Computed values

| formula | symmetry | case | functional | result |
|---|---|---|---|---|
| Sc3GaO6 | Cmc21 | neutral O vacancy (site 1 of 4), 40-atom cell, from the pure elements | r2SCAN+D3(BJ) | defect formation energy 4.99 eV |
| Ga3TeSeS | Cm | sheet, 2 layers | rVV10 | calculated band gap 0.87 eV |